At the PBEsol level, Co diffusion along the Σ7 (21-30)[0001] symmetric tilt grain boundary in hcp Ru (remark: the same calculation in r2SCAN missed its lab check; may depend on the cell's width) shows a migration barrier of the Co interstitial or interstitialcy (along [0001]) of 1.71 eV and a migration barrier of the Co interstitial or interstitialcy (along [4-510]) of 3.83 eV.